Computed values

Compound  Space group  System  Functional  Total spin moment ms of the cell [μB]  Maximum local spin moment [μB]
ilmenite-type ZnGeO3  R-3  neutral Zn vacancy, 40-atom cell  PBE+U  1.996  0.159